First-principles data

formula	space group	system	theory	remark	result
HfSiO4	I41/amd	Al on Si's site next to Al on Si's site, charge -1, spin 1/2, about Cs symmetry, nucleus: Si with 4 O at 1.62 to 1.63 Å, 3.95 Å from the atom with the most spin	r2SCAN on HSE06 geometries	this charge is never the stable one	∫(ρ↑ − ρ↓) dV over the atom's Voronoi cell 0.000 electrons
the gas-phase dissociation NbF5(NHMe2)⁻ → NbF4(NHMe2) + F⁻	-	-	ωB97M-V//ωB97X-D3(BJ)	not checked against measurements	ΔE of dissociation at 0 K 3.48 eV
platinum dialuminide (PtAl2)	Fm-3m	free-standing [100] nanowire (d = 1.15 nm), longitudinal transport at 300 K, one 36-atom Al24Pt12 unit per period	RPBE on rescaled r2SCAN geometries	not checked against measurements; partly reconstructed from the ideal cut	ballistic conductance 5.87 G₀; ballistic conductance normalised to cross-sectional area 0.424 ×10¹⁵ S/m²; ballistic conductance per unit area normalised by its bulk value 0.472; CRTA conductivity divided by the bulk value at identical τ 0.238
indium gallium zinc oxide (InGaZnO4)	-	PKA on the O sublattice, layered Ga/Zn-ordered structure (b < a < c), PKA bonded to 1 Ga and 3 In, 182-atom supercell at 0 K, recoil along [1 -0.25 -0.31], 65° from aiming at a bonded neighbour, passing 0.7 Å from the O atom 4.5 Å ahead, one trajectory after a 13.1 eV recoil	r2SCAN molecular dynamics	may be off, as a trajectory didn't conserve energy well	PKA kinetic energy at t = 2.68 fs 12.66 eV; PKA kinetic energy at t = 4.48 fs 12.08 eV; PKA kinetic energy at t = 6.29 fs 11.43 eV; PKA kinetic energy at t = 8.14 fs 10.71 eV; PKA kinetic energy at t = 13.02 fs 8.33 eV; PKA kinetic energy at t = 18.48 fs 5.49 eV
bixbyite diindium trioxide	Ia-3	Zn replacing In, indium site having 6 oxygen neighbours, mean distance 2.19 Å, excess of spin-up over spin-down worth 2 μB at charge +1 and 1 μB at charge 0	HISS	the same atoms are lower as another defect; the carrier changes its orbital on the way; the host also self-traps holes; from an extrapolated curve; such barriers missed their lab check, and real ones can be far lower	classical barrier for hole capture at charge state 0 (configuration-coordinate diagram) 0.01 eV
extra Fe atom in OSG (SiCOH) with a methyl group on every Si	-	defect charge +1, EF at mid-gap, mean over cells (lowest-energy site in each)	PBEsol on r2SCAN geometries	not checked against measurements; the glass is a bond-switching model	dissolution energy relative to bulk Fe 3.86 eV; formation energy with μ_Fe set to the energy of an isolated Fe atom -1.80 eV
bare GaN(10-10)	-	surface N atom (bonded to 3 Ga, and to Si of the adsorbate; 0.2 Å above the adsorbate-free surface's top heavy atom) beside reacted SiCl4 (split into Cl3Si (on Ga and N) and Cl (on Ga)), coverage 1.01 per nm²	r2SCAN ΔSCF on r2SCAN+rVV10 geometries	its lab check passed, but had no case like this; other products may be lower	N 1s binding energy (referenced to the vacuum level of the adsorbate-free surface, calibrated to one measured line) 402.79 eV; binding energy offset of the nitrogen 1s photoemission peak from the substrate's own peak 1.00 eV; initial-state contribution to the substrate-referenced nitrogen 1s binding-energy shift 0.72 eV; final-state contribution to the N 1s core-level shift relative to the substrate peak 0.28 eV
isolated slab with 6 metal-atom layers built from bulk ferroelectric Pca21 ZrO2 in the (001) orientation	-	polar axis c, 1×2 cell, 2 OH⁻ on the positive face and 2 H⁺ on the negative face, co-doped with 1 La for Zr and 1 F for O per 53 Å² cell, dopants in the outermost cation layer at the positive face	LDA on r2SCAN+rVV10 geometries	not checked against measurements; sensitive to the arrangement of H	Δ[E_vac(+P face) − E_vac(−P face)] on doping 0.12 eV